Calculated properties

Calculations on Nb3C2 in R3m with GGA-PBEsol yield a lowest ω_opt(Γ) (< 0 if imaginary) of 120.4 cm^-1, an e-ph resistivity at 300 K (I ∥ ab) of 28.89 μΩ·cm, a 300 K lattice-scattering resistivity along c of 45.75 μΩ·cm, an electron-phonon mass enhancement parameter λ of 0.704 and an electron MFP at 300 K of 4.180 nm. Calculations on zinc-blende indium monoantimonide in #216 (+2.4% [001] uniaxial strain, lateral dimensions fixed) with r²SCAN yield an elastic strain energy of 3.692 meV/atom and a uniaxial stress (+ tensile, − compressive) of 1.430 GPa.